Computed values

- the transition state of the gas-phase ligand exchange SiHBr3 + SiH4 → SiH2Br2 + SiH3Br, singlet path: ωB97X-D3(BJ) length of the forming Si–Br bond 2.61 Å, Si–Br Mayer bond order (forming bond) 0.53
- ligand-exchange pathway from SiHBr₃ + AlH₃ to SiH₂Br₂ + AlH₂Br in the gas phase: ωB97X-D3(BJ) d(Si-Br) for the reacting bond of reactant 1 2.19 Å, Si–Br Mayer bond order in the first reactant (reacting bond) 1.22, Hirshfeld atomic charge on silicon in reactant 1 0.28 e, second reactant's reacting Al–H bond length 1.59 Å, MBO of the reacting Al–H bond in reactant 2 0.95, charge on the aluminum centre in the second reactant by Hirshfeld partitioning 0.49 e
- reactant-side complex (gas-phase ligand exchange, WBr₅ + SiH₃N(CH₃)₂ → W(N(CH₃)₂)Br₄ + SiH₃Br), spin-1/2 state: ωB97X-D3(BJ) Si–Br distance (bond formed in the reaction) 3.15 Å, Si–Br Mayer BO (bond made in the reaction) 0.08
- transition state of the gas-phase ligand exchange SiH2Br2 + SiH4 → SiH3Br + SiH3Br, reaction path with 2S+1 = 1: ωB97X-D3(BJ) length of the forming Si–Br bond 2.66 Å, Si–Br Mayer bond order (forming bond) 0.49